Computed values

compound, case, theory, remark, mean Bader charge before the modification (surface Si bonded to 1 F of the added atoms) [e], mean Bader charge after the modification (surface Si bonded to 1 F of the added atoms) [e], mean length of the intact back bonds to Si before the modification (surface Si bonded to 1 F of the added atoms) [Å], mean length of the intact back bonds to Si after the modification (surface Si bonded to 1 F of the added atoms) [Å]
"originally adsorbate-free Si(111) in the (2×2) adatom/rest-atom reconstruction, with 11.7 F nm⁻² added by adsorption", surface area of 1.53 nm² per cell, r2SCAN+rVV10, "a rebuilt layer, which a real surface needn't reach", 0.03, 0.88, 2.383, 2.347